We ran r2SCAN+D3(BJ) on Ga₃InTe₄ [#156] and found that its ρ_calc is 5.473 g/cm3, its average distance from each atom to its closest neighbor is 2.614 Å, its lattice parameter along the a axis is 4.128 Å, its cell length c is 17.16 Å and its ⟨dNN⟩ (Te site, 3-fold coordination) is 2.713 Å.
We ran DFT-PBEsol on Co3Ge2 [P-6m2] and found that its ρ_calc is 8.589 g/cm3, its average distance from each atom to its closest neighbor is 2.303 Å, its lattice parameter along the a axis is 3.872 Å, its cell length c is 4.796 Å and its ⟨dNN⟩ (Co site, 11-fold coordination) is 2.491 Å.
When tellurium dioxide (TeO₂) [#96] is calculated with DFT-PBEsol, the ρ_calc is 6.126 g/cm3, the average distance from each atom to its closest neighbor is 1.918 Å, the lattice parameter along the a axis is 4.821 Å, the cell length c is 7.447 Å and the minimum nearest-neighbour distance for Te is 1.918 Å. In experiments on TeO2 (P43212), the density is 5.75 g/cm³ and a = 4.81, c = 7.613 Å (paratellurite, tetragonal).
When BaSrCaMgGe2O8 [P3m1] is calculated with DFT-PBE, the ρ_calc is 4.748 g/cm3, the average distance from each atom to its closest neighbor is 1.938 Å, the lattice parameter along the a axis is 5.658 Å, the cell length c is 7.095 Å and the ⟨dNN⟩ (Ge site, 4-fold coordination) is 1.771 Å.
When Zn₇S₄Se₃ [#160] (ordered, space group R3m, 29% unlike pairs) is calculated with DFT-PBEsol, the ρ_calc is 4.764 g/cm3, the average distance from each atom to its closest neighbor is 2.347 Å and the lattice parameter along the a axis is 3.868 Å.
We ran DFT-PBEsol on Sn2SSe [Cm] and found that its ρ_calc is 5.876 g/cm3, its average distance from each atom to its closest neighbor is 2.673 Å, its lattice parameter along the a axis is 8.573 Å, its unit-cell parameter b is 8.140 Å, its cell length c is 11.29 Å and its angle β between the conventional lattice vectors a and c is 90.20 degrees.
When NbTa3Si4 [Pmm2] is calculated with DFT (LDA), the ρ_calc is 10.07 g/cm3, the average distance from each atom to its closest neighbor is 2.638 Å, the lattice parameter along the a axis is 3.198 Å, the unit-cell parameter b is 7.963 Å, the cell length c is 4.842 Å and the ⟨dNN⟩ (Nb site, 10-fold coordination) is 2.746 Å.
When GaScYN₃ [#156] is calculated with DFT-PBE, the ρ_calc is 5.683 g/cm3, the average distance from each atom to its closest neighbor is 2.262 Å, the lattice parameter along the a axis is 3.265 Å, the cell length c is 7.772 Å and the ⟨dNN⟩ (Ga site, 6-fold coordination) is 2.226 Å.
We ran DFT-PBE on Ti₃HfO₈ [#156] and found that its ρ_calc is 2.391 g/cm3, its average distance from each atom to its closest neighbor is 1.826 Å and its lattice parameter along the a axis is 6.042 Å.
When WSn2 [P6422] is calculated with DFT-PBE, the ρ_calc is 11.76 g/cm3, the average distance from each atom to its closest neighbor is 2.919 Å, the lattice parameter along the a axis is 5.237 Å, the cell length c is 7.512 Å and the ⟨dNN⟩ (Sn site, 10-fold coordination) is 2.985 Å.
When ZnPbSeTe [#160] is calculated with DFT-PBEsol, the ρ_calc is 6.024 g/cm3, the average distance from each atom to its closest neighbor is 2.626 Å, the lattice parameter along the a axis is 4.332 Å, the cell length c is 24.38 Å and the ⟨dNN⟩ (Pb site, 4-fold coordination) is 3.002 Å.
We ran DFT-r2SCAN on Ga₃ScN₄ [#6] and found that its ρ_calc is 5.285 g/cm3, its average distance from each atom to its closest neighbor is 1.961 Å, its lattice parameter along the a axis is 5.238 Å, its unit-cell parameter b is 3.268 Å, its cell length c is 5.692 Å and its angle β between the conventional lattice vectors a and c is 90.20 degrees.
When Ni₃Ir₅Ge₄ [#25] is calculated with DFT-PBEsol, the ρ_calc is 14.71 g/cm3, the average distance from each atom to its closest neighbor is 2.451 Å, the lattice parameter along the a axis is 3.976 Å, the unit-cell parameter b is 5.323 Å, the cell length c is 7.613 Å and the mean first-shell distance at the Ir site is 2.720 Å.
We ran DFT-PBE on fluorite-type cobalt disilicide [#225] and found that its ρ_calc is 4.971 g/cm3, its average distance from each atom to its closest neighbor is 2.320 Å, its lattice parameter along the a axis is 5.358 Å and its ⟨dNN⟩ (Co site, 8-fold coordination) is 2.320 Å. When CoSi2 (Fm-3m) is measured, the density is 4.98 g/cm³ (C1) and a = 5.365 Å (fluorite, 298 K).
When gahnite (zinc aluminate) is calculated with DFT-PBE, the ρ_calc is 4.454 g/cm3, the average distance from each atom to its closest neighbor is 1.939 Å, the lattice parameter along the a axis is 8.177 Å and the ⟨dNN⟩ (Al site, 6-fold coordination) is 1.933 Å. As measured, it has a density of 4.5 g/cm³ and a = 8.088 Å (spinel, 298 K).
When AuMn [#221] is calculated with DFT-PBEsol (remark: not the ground state), the ρ_calc is 13.16 g/cm3, the average distance from each atom to its closest neighbor is 2.743 Å, the lattice parameter along the a axis is 3.167 Å and the ⟨dNN⟩ (Mn site, 8-fold coordination) is 2.743 Å. Experimentally, it has a = 3.255 Å (β, CsCl type).
We ran DFT-PBE on zinc-blende BeS [F-43m] and found that its ρ_calc is 2.354 g/cm3, its average distance from each atom to its closest neighbor is 2.111 Å, its lattice parameter along the a axis is 4.876 Å and its ⟨dNN⟩ (S site, 4-fold coordination) is 2.111 Å. In experiments on BeS (F-43m), the density is 2.36 g/cm³ (ZnS type) and a = 4.855 Å (zincblende (B3)).
We ran DFT-PBE on lead metasilicate (PbSiO₃) [#155] (remark: doubtful) and found that its ρ_calc is 7.791 g/cm3. Measurements on PbSiO3 (monoclinic, P2/c) find a density of 6.49 g/cm³ (293 K).
We ran DFT-PBEsol on MgPbS₂ [#156] and found that its ρ_calc is 4.432 g/cm3, its average distance from each atom to its closest neighbor is 2.538 Å, its lattice parameter along the a axis is 4.076 Å, its cell length c is 7.699 Å and its ⟨dNN⟩ (Mg site, 4-fold coordination) is 2.467 Å.
We ran DFT-PBEsol on Ca2LaTaN4 [I-4m2] and found that its ρ_calc is 6.730 g/cm3, its average distance from each atom to its closest neighbor is 2.248 Å, its lattice parameter along the a axis is 4.706 Å, its cell length c is 10.16 Å and its mean first-shell distance at the Ca site is 2.408 Å.
When ZnCd2S2Se [P3m1] is calculated with DFT-PBEsol, the ρ_calc is 5.031 g/cm3, the average distance from each atom to its closest neighbor is 2.438 Å, the lattice parameter along the a axis is 4.067 Å, the cell length c is 9.986 Å and the ⟨dNN⟩ (Zn site, 4-fold coordination) is 2.432 Å.
We ran DFT-PBE on MgLaLiP₂ [#47] and found that its ρ_calc is 4.002 g/cm3, its average distance from each atom to its closest neighbor is 2.622 Å, its lattice parameter along the a axis is 4.102 Å, its unit-cell parameter b is 4.104 Å, its cell length c is 5.721 Å and its ⟨dNN⟩ (Mg site, 8-fold coordination) is 2.781 Å.
When Ag₅Ba [#191] is calculated with DFT-PBEsol, the ρ_calc is 8.143 g/cm3, the average distance from each atom to its closest neighbor is 2.880 Å, the lattice parameter along the a axis is 4.643 Å, the cell length c is 7.391 Å and the mean first-shell distance at the Ag site is 2.887 Å. When it is measured, a = 5.72 Å (hP6).
When SnGeO₄ [#166] is calculated with DFT-r2SCAN, the ρ_calc is 2.878 g/cm3, the average distance from each atom to its closest neighbor is 1.768 Å, the lattice parameter along the a axis is 5.929 Å, the cell length c is 29.03 Å and the ⟨dNN⟩ (Ge site, 4-fold coordination) is 1.721 Å.